| crystal | symmetry | case | method | remark | result |
|---|---|---|---|---|---|
| (101) face of α-cristobalite (SiO2) bearing 4.9 single silanols (≡Si–OH) per square nanometre | - | reaction O-GaEt2* + H2O2 → O-GaEt(OOH)* + C2H6 (co-reactant's ligand exchange; following O-H* + GaEt3 → O-GaEt2* + C2H6; the grafted Ga is bonded to one O and one OH of the surface), 1.63 nm² cell | rev-vdW-DF2//r2SCAN+rVV10 | not checked against measurements | reaction energy (from the separated reactants to the separated products) -0.83 eV; reaction energy (from the separated reactants to the separated products, at the best site found) -1.10 eV; reaction energy (from the separated reactants to the adsorbed products, before desorption) -0.90 eV; desorption energy of the gaseous product 0.06 eV |
| substitutional In at the Mo site 1.2 Å below the Si-terminated (10-11) surface of hexagonal MoSi2 | - | In relaxes off the site | rev-vdW-DF2 | this method missed its lab check on pure metals | substitution energy (In taken from gaseous InH3 minus 3/2 H2, Mo returned to solid Mo) -0.72 eV; segregation energy (from the like site 4.6 Å deep, negative if this site is favored) -3.19 eV |
| amorphous In-Zn oxide (In:Zn = 1:5) | - | O atom (neighbours Zn at 1.88 Å (which has 4 O), Zn at 1.93 Å (4 O), In at 2.07 Å (5 O); 3.32 Å from the defect) at an O vacancy (charge 0; the missing O was bonded to 3 In; nearest metals In at 1.8 Å, In at 1.9 Å, In at 2.3 Å, Zn at 3.1 Å and Zn at 3.2 Å), 1 eV broadening, energy scale calibrated to ZnO's measured peak | r2SCAN with a full core hole | such values missed their lab check; a learned potential made the glass | onset of the O K-edge absorption (where the cross-section reaches 0.25 Mb) 530.42 eV; centroid of the O K-edge absorption (over 528 to 548 eV) 538.73 eV; peak energy of the O K-edge absorption (1st of 5 peaks) 531.0 eV; peak energy of the O K-edge absorption (2nd of 5 peaks) 533.9 eV; peak energy of the O K-edge absorption (3rd of 5 peaks) 536.5 eV; peak energy of the O K-edge absorption (4th of 5 peaks) 541.6 eV |
| Al8Mo3 | C2/m, no. 12 | complex of a missing aluminum atom and nitrogen at an interstitial site, vacancy on the 4i Al site whose nearest neighbor is Mo at 2.55 Å, cell with β = 101° | LAK + defect scattering theory | not checked against measurements; only the initial slope, as a whole at.% may add far less | residual resistivity in the dilute limit (averaged over directions) 147 μΩ cm per at.% |
| m-HfO2 | - | complex of a niobium dopant on a hafnium site and a carbon dopant on an oxygen site, charge +3, on the O site with 3 Hf at 2.04 to 2.14 Å, atom: Nb with 6 O at 1.96 to 2.29 Å and 1 C at 2.02 Å, part of the defect | r²SCAN | - | Bader charge of Nb (ground state) 2.55 e |
| OsSi | Pm-3m, no. 221 | freestanding (110) thin film (t = 2.29 nm), 11 atomic layers, 300 K, current along [1-10] | PBEsol on rescaled r2SCAN geometries | not checked against measurements | ballistic conductance per width (Fermi level shifted by -0.2 eV) 16.6 G₀/nm; ballistic conductance per width (Fermi level shifted by -0.1 eV) 15.0 G₀/nm; ballistic conductance per width (Fermi level shifted by +0.1 eV) 11.1 G₀/nm; ballistic conductance per width (Fermi level shifted by +0.2 eV) 11.5 G₀/nm |
| gas-phase abstraction from ReF6 by CH3 to form ReF5 and CH3F | - | - | ωB97X-D3(BJ) | - | Hirshfeld charge on the Re in the first product 0.89 e; C-F distance (new bond in the second product) 1.39 Å; C-F Mayer bond order (new bond in the second product) 0.86; Hirshfeld charge on the C in the second product -0.01 e |
| As vacancy in the interface region of Al2O3 on As-terminated GaAs(001) | - | 9.4 Å into the GaAs from interface 1, the upper As-terminated (001) face of GaAs against Al2O3, at a site bonded to 4 Ga | HISS | one site in one model; shallow levels aren't counted; the defect moves or rebonds away from this site | stable charge with the Fermi level at the VBM of GaAs 3 e; stable charge with the Fermi level at the CBM of GaAs -3 e |
| ferroelectric Pca2_1 Hf0.5Zr0.5O2(001) film sandwiched between W(110) electrodes under short-circuit conditions | - | 8 cation planes thick, ordered alloy, bcc W strained to fit the film, abrupt single-domain model, polarization counted from cubic fluorite, with Mo in place of all the outermost cations and 1 O added for each outermost cation at its top interface, polarized toward the top interface | TASK on r2SCAN+rVV10 geometries | not checked against measurements | shift of the top interface's electron barrier from the stoichiometric interface's 0.27 eV |
| wurtzite-structure ZnO(0001), hydroxylated, with a bridging OH density of 5.6 nm⁻² | - | reaction O-ZnCl* + H2O → O-Zn(OH)* + HCl (co-reactant's ligand exchange; following O-H* + ZnCl2 → O-ZnCl* + HCl; the grafted Zn is bonded to one O and one OH of the surface), 1.08 nm² cell | HSE06-D3(BJ)//r2SCAN+rVV10 | not checked against measurements; the polar slab has an unscreened field; the reference surface relaxed to a lower form; the surface rearranged as it relaxed | reaction energy (from the separated reactants to the separated products, at the best site found) 1.03 eV |
| Al diffusion along the Σ13 (431)[-111] symmetric tilt grain boundary in fcc Cu | - | - | RPBE | the same calculation in r2SCAN missed its lab check; may depend on the cell's width | activation energy in the easiest direction minus the bulk's -0.44 eV; activation energy in the easiest direction minus the bulk's, plus the segregation energy -0.55 eV |
| N substituting for O near the interface of Al2O3 on GaN(0001) | - | 1.8 Å into the amorphous Al2O3 from interface 2, the N face, (000-1), of GaN against Al2O3, at a site bonded to 3 Al | HSE | one site in one model; the defect moves or rebonds away from this site; this method missed its lab check; includes rebonding | vertical level above valence band of GaN (charge 0 to -1) 2.55 eV; relaxation energy after the vertical transition (charge 0 to -1) 1.42 eV; vertical level above valence band of GaN (charge -1 to 0) 0.41 eV; relaxation energy after the vertical transition (charge -1 to 0) 0.72 eV; mass-weighted displacement ΔQ between the charge states (0/-1) 3.6 amu^½ Å |